Within RPBE, Cu<sub>3</sub>Ni<sub>3</sub>Sn<sub>2</sub> (Pmm2, no. 25) (uniaxially strained by +3.6% along [001], zero transverse strain) is found to have a calculated band gap E<sub>g</sub> of 0.00 eV. Within Stillinger-Weber (force field), CdHgSSe (Pmm2, no. 25) (+2.4% biaxial strain parallel to (001)) is found to have a volume per atom of 27.0 Å^3/atom.